DFT results

* am-InGaZnO4, In atom (bonded to 6 O; 2.50 Å from the defect) at an O vacancy holding two H (charge +2; as one H on metal and a hydroxyl; the missing O was bonded to 2 Ga and 1 Zn; nearest metals Ga at 2.0 Å, Zn at 2.1 Å, Ga at 2.5 Å, Ga at 3.1 Å and In at 3.4 Å): DFT (r2SCAN) (remark: not checked against measurements; a learned potential made the glass; without the cell's charged background, about 0.2 eV higher per unit of positive charge; with the core hole its sign may differ) initial-state ΔBE(In 1s) vs. the In mean in the defect-free film 0.28 eV, initial-state In 1s core-level shift (CLS) from the same atom's binding energy in the pristine structure 0.41 eV
* In-Ga-O in the amorphous phase (In:Ga at. ratio 3:1), In atom (bonded to 6 O; 3.91 Å from the defect) at interstitial H (charge +1; as a hydroxyl; nearest metals In at 2.7 Å, In at 2.8 Å, In at 2.8 Å, Ga at 3.0 Å and In at 3.2 Å): DFT (r2SCAN) (remark: not checked against measurements; a learned potential made the glass; includes a lasting rearrangement of the glass; without the cell's charged background, about 0.2 eV higher per unit of positive charge; with the core hole its sign may differ) initial-state ΔBE(In 1s) vs. the In mean in the defect-free film 0.41 eV, initial-state In 1s core-level shift (CLS) from the same atom's binding energy in the pristine structure -0.03 eV
* amorphous multicomponent oxide with In, Ga and Zn cations in a mole ratio of 2:1:1, In atom (bonded to 5 O; 3.52 Å from the defect) at an O vacancy holding two H (charge 0; as two H on metals; the missing O was bonded to 1 In, 1 Ga and 1 Zn; nearest metals Zn at 1.5 Å, Ga at 2.0 Å, In at 2.2 Å, Ga at 2.8 Å and Zn at 3.7 Å): DFT (r2SCAN) (remark: not checked against measurements; a learned potential made the glass; with the core hole its sign may differ) initial-state ΔBE(In 1s) vs. the In mean in the defect-free film -0.16 eV, initial-state In 1s core-level shift (CLS) from the same atom's binding energy in the pristine structure -0.40 eV
* amorphous In-Ga oxide (In:Ga = 1:1), In atom (bonded to 5 O; to 6 O without the defect; 2.38 Å from the defect) at an O vacancy holding one H (charge -1; as H on metal; the missing O was bonded to 2 In and 1 Ga; nearest metals Ga at 1.7 Å, In at 2.3 Å, In at 2.4 Å, Ga at 3.1 Å and In at 3.2 Å): DFT (r2SCAN) (remark: not checked against measurements; a learned potential made the glass; metals trap two of the electrons, and in HSE06 such forms are almost never as stable as charge +1; without the cell's charged background, about 0.2 eV higher per unit of positive charge; with the core hole its sign may differ) initial-state ΔBE(In 1s) vs. the In mean in the defect-free film -0.01 eV, initial-state In 1s core-level shift (CLS) from the same atom's binding energy in the pristine structure 0.04 eV
* amorphous multicomponent oxide with In, Ga and Zn cations in a mole ratio of 4:2:3, In atom (bonded to 6 O; 3.24 Å from the defect) at interstitial H (charge +1; as a hydroxyl; nearest metals In at 2.7 Å, Ga at 2.7 Å, In at 2.8 Å, In at 2.8 Å and Ga at 3.2 Å): DFT (r2SCAN) (remark: not checked against measurements; a learned potential made the glass; without the cell's charged background, about 0.2 eV higher per unit of positive charge; with the core hole its sign may differ) initial-state ΔBE(In 1s) vs. the In mean in the defect-free film 0.26 eV, initial-state In 1s core-level shift (CLS) from the same atom's binding energy in the pristine structure 0.01 eV
* am-In2O3, In atom (bonded to 5 O; 3.46 Å from the defect) at an O vacancy holding two H (charge +2; as one H on metal and a hydroxyl; the missing O was bonded to 4 In; nearest metals In at 2.0 Å, In at 2.1 Å, In at 2.7 Å, In at 2.8 Å and In at 3.8 Å): DFT (r2SCAN) (remark: not checked against measurements; a learned potential made the glass; without the cell's charged background, about 0.2 eV higher per unit of positive charge; with the core hole its sign may differ) initial-state ΔBE(In 1s) vs. the In mean in the defect-free film 0.28 eV, initial-state In 1s core-level shift (CLS) from the same atom's binding energy in the pristine structure 0.15 eV
* amorphous multicomponent oxide with In, Ga and Zn cations in a mole ratio of 5:1:3, In atom (bonded to 5 O; 3.81 Å from the defect) at interstitial H (charge -1; as H on metal; nearest metals In at 1.9 Å, In at 1.9 Å, In at 2.5 Å, In at 2.8 Å and Zn at 3.3 Å): DFT (r2SCAN) (remark: not checked against measurements; a learned potential made the glass; usually not the lowest form at this charge; without the cell's charged background, about 0.2 eV higher per unit of positive charge; with the core hole its sign may differ) initial-state ΔBE(In 1s) vs. the In mean in the defect-free film 0.45 eV, initial-state In 1s core-level shift (CLS) from the same atom's binding energy in the pristine structure -0.23 eV
* amorphous multicomponent oxide with In, Ga and Zn cations in a mole ratio of 10:1:1, In atom (bonded to 5 O; 3.99 Å from the defect) at an O vacancy holding two H (charge 0; as two H on metals; the missing O was bonded to 2 In, 1 Ga and 1 Zn; nearest metals Ga at 2.2 Å, Zn at 2.2 Å, In at 2.2 Å, In at 2.3 Å and In at 3.6 Å): DFT (r2SCAN) (remark: not checked against measurements; a learned potential made the glass; with the core hole its sign may differ) initial-state ΔBE(In 1s) vs. the In mean in the defect-free film 0.28 eV, initial-state In 1s core-level shift (CLS) from the same atom's binding energy in the pristine structure -0.04 eV
* amorphous In-Zn oxide (In:Zn = 1:1), In atom (bonded to 6 O; 3.95 Å from the defect) at an O vacancy holding two H (charge +2; as one H on metal and a hydroxyl; the missing O was bonded to 3 In and 1 Zn; nearest metals Zn at 1.9 Å, In at 2.2 Å, In at 2.2 Å, In at 2.7 Å and Zn at 3.3 Å): DFT (r2SCAN) (remark: not checked against measurements; a learned potential made the glass; the structure isn't a minimum in HSE06; without the cell's charged background, about 0.2 eV higher per unit of positive charge; with the core hole its sign may differ) initial-state ΔBE(In 1s) vs. the In mean in the defect-free film -0.10 eV, initial-state In 1s core-level shift (CLS) from the same atom's binding energy in the pristine structure 0.03 eV
* amorphous multicomponent oxide with In, Ga and Zn cations in a mole ratio of 3:1:1, In atom (bonded to 5 O; to 6 O without the defect; 3.02 Å from the defect) at interstitial H (charge -1; as H on metal; nearest metals In at 1.8 Å, In at 2.2 Å, Ga at 2.9 Å, In at 3.0 Å and Zn at 3.7 Å): DFT (r2SCAN) (remark: not checked against measurements; a learned potential made the glass; usually not the lowest form at this charge; includes a lasting rearrangement of the glass; without the cell's charged background, about 0.2 eV higher per unit of positive charge; with the core hole its sign may differ) initial-state ΔBE(In 1s) vs. the In mean in the defect-free film 0.19 eV, initial-state In 1s core-level shift (CLS) from the same atom's binding energy in the pristine structure -0.03 eV